{"compound": "180° domain wall on (010) in polar orthorhombic (Pca21) ZrO2", "system": "with the tetragonal pattern reversed and the polar layers in register, which is locally Pbca, strained across the polar axis by -1.5% along a and 0% along b", "method": "r2SCAN+rVV10", "remark": "not checked against measurements", "domain wall energy density [mJ/m²]": -33.7, "domain-wall migration barrier for a one-step shift of the whole wall, with O staying in its cation tetrahedron [mJ/m²]": 422.5, "critical field for rigid domain-wall motion at 0 K with oxygen remaining in its cation tetrahedron [MV/cm]": 27, "difference in polarization between the two sides of the wall, O staying in its cation tetrahedron [μC cm⁻²]": 112.0, "expansion across the domain wall [pm]": -3}